Within PBE0-D3(BJ)//ωB97X-D3(BJ), the gas-phase formation of AlH(CH3O)2 and CH4 from AlH(CH3O)(CH3) and CH3OH by protonolysis is found to have a heat of reaction ΔH at 298 K of -129.9 kJ/mol. C_Si in β-silicon nitride (total magnetization (μB): 0 for q = -2, 1 for q = -3) was studied in HISS (remark: one charge is never the lowest (negative U); such values missed their lab check), where its Franck-Condon photoionization energy for electron release from charge -3 equals 2.70 eV and its vertical emission energy for radiative capture of a hole by the defect in charge state -3 equals 3.92 eV.